First-principles data

Calculations on the combined attack of H₃PO₄(aq) and H₃O⁺(aq) that cleaves the Si–N bond in silicon nitride modeled as the cluster Si(NH₂)₂F-NHSiH₃ (extra explicit H2O: 3, etchant: 1 mol/L, preassociated, mechanism: associative) with ωB97M-V/C-PCM//B3LYP-D4 (remark: this method missed its lab check) yield a free energy of the pre-reaction complex with respect to the isolated reactants at 25 °C of -9.5 kJ/mol, a free energy of intermediate 1 (adduct) at 25 °C with respect to the separated reactants of -37.8 kJ/mol, a G_rel of the 2nd TS (3 H transfers, T = 25 °C, zero at isolated reactants) of -19.3 kJ/mol, a Gibbs free energy change from the separated reactants to the second intermediate, an adduct, at 25 °C of -75.9 kJ/mol, a free-energy change at 25 °C on going from the isolated reactants to the third transition state (formation of the Si-O bond) of -25.7 kJ/mol and a free energy of adduct intermediate IM3 with respect to the isolated reactants at 25 °C of -78.2 kJ/mol.